Formula, Symmetry, Case, Method, Remark, Result
LaAuGa6, P4/mmm, -, DFT (LDA), -, electronic DOS in a window of about ±0.2 eV centered on the Fermi energy 0.277 states/eV per atom
MoCoAl₂, "P4/mmm, tetragonal", -, MS2, not the ground state; doubtful, electronic DOS in a window of about ±0.2 eV centered on the Fermi energy 0.784 states/eV per atom; average vF 2.979 10⁵ m/s
Mg₃Au₂Cu, "Cmmm, orthorhombic", -, v2-sregTM, -, electronic DOS in a window of about ±0.2 eV centered on the Fermi energy 0.284 states/eV per atom
KMnF₂Cl₂, "P4/mmm, tetragonal", -, DFT-r2SCAN, -, electronic DOS in a window of about ±0.2 eV centered on the Fermi energy 0.135 states/eV per atom; spin polarization ratio near the Fermi energy 100 %; largest on-site spin moment 3.614 Bohr magnetons
InPb, P4/mmm, on the lattice of InSn, PBEsol+SOC, -, electronic DOS in a window of about ±0.2 eV centered on the Fermi energy 0.473 states/eV per atom; average vF 10.72 10⁵ m/s
Hf2CS MAX phase, P63/mmc, -, HISS, -, electronic DOS in a window of about ±0.2 eV centered on the Fermi energy 0.153 states/eV per atom
VTaCB, P-6m2, on the lattice of VTaCN, LAK, -, electronic DOS in a window of about ±0.2 eV centered on the Fermi energy 0.292 states/eV per atom; average vF 4.829 10⁵ m/s
TaMo3, P2/m, -, LDA (VWN), -, electronic DOS in a window of about ±0.2 eV centered on the Fermi energy 0.464 states/eV per atom; average vF 7.201 10⁵ m/s
Sc₄IrZn₃, "P4/mmm, tetragonal", -, BEEF-vdW, -, electronic DOS in a window of about ±0.2 eV centered on the Fermi energy 0.715 states/eV per atom
Ga₂Te₃, "R3̄m, rhombohedral", on the lattice of In2Te3, r2SCAN+rVV10, -, electronic DOS in a window of about ±0.2 eV centered on the Fermi energy 0.441 states/eV per atom
VAgZn₂, "P4/mmm, tetragonal", -, r2SCAN+D3(BJ)-ATM, -, electronic DOS in a window of about ±0.2 eV centered on the Fermi energy 0.511 states/eV per atom; average vF 4.484 10⁵ m/s; Drude plasma energy ħω_p averaged over directions 4.752 eV; ab-plane unscreened plasma frequency 5.025 eV; c-axis unscreened plasma energy 4.153 eV; directionally averaged resistivity–mean free path product 12.32 10⁻¹⁶ Ω m²
GeSi6C, P3m1, -, optB86b-vdW, -, electronic DOS in a window of about ±0.2 eV centered on the Fermi energy 0.113 states/eV per atom